DFT results

Task: estimate the rev-vdW-DF2 result for a (110)-oriented slab of TiNbMnRu (≈9 Å thick, Mn → Re substitution at the outermost Mn sites).
Answer: calculated E_gap 0.00 eV

Q: What does HSE06 hybrid DFT give for CsCl-type LaIn?
A: The calculated E_gap is 0.00 eV.

Q: What does HSE06 hybrid DFT give for Na2LiPSe4 (#82)?
A: The calculated E_gap is 2.42 eV.

Task: estimate the GGA-PBEsol result for Ir2Cu2S5O (#1).
Answer: calculated E_gap 0.00 eV

Q: What does EV93 give for TaNb2VN4 (#187)?
A: The calculated E_gap is 0.00 eV.

Task: estimate the HISS result for Rh5Ge2Si (Pbam).
Answer: calculated E_gap 0.00 eV

Task: estimate the rVV10 result for a sheet of Sn3S4Se2 (R3) (2 layers).
Answer: calculated E_gap 0.93 eV

Task: estimate the GW (G0W0@PBEsol) result for RbSbTe2(11-20) (#160) (d_slab = 6.7 Å).
Answer: calculated E_gap 1.94 eV

Q: What does HSE06 hybrid DFT give for a (110) film of PbZrF6 (about 9 Å thick)?
A: The calculated E_gap is 6.84 eV.

Q: What does GGA-PBEsol give for ZrPt7Si2(100) (#139) (d_slab = 7.9 Å)?
A: The calculated E_gap is 0.00 eV.

Q: What does HSE06 hybrid DFT give for Ge9C(010) (#8) (d_slab = 5.8 Å)?
A: The calculated E_gap is 0.00 eV.

Q: What does HSE06 hybrid DFT give for LaAuZn2Si(010) (#44) (d_slab = 12.7 Å)?
A: The calculated E_gap is 0.00 eV.

Q: What does r2SCAN meta-GGA give for Ti6Ga2C(111) (#225) (d_slab = 9.4 Å)?
A: The calculated E_gap is 0.00 eV.

Q: What does HSE06 hybrid DFT give for NaTmS2 (R-3m) (remark: doubtful)?
A: The calculated E_gap is 2.97 eV.

Q: What does HSE06 hybrid DFT give for Cs2PdAuO4 (Amm2)?
A: The calculated E_gap is 0.00 eV.

Task: estimate the HISS result for BaMgO2(010) (#62) (d_slab = 6.9 Å) (remark: doubtful: the cells may differ in a second way, such as a distortion that only some of them made, so their differences needn't come from the stated change).
Answer: calculated E_gap 3.86 eV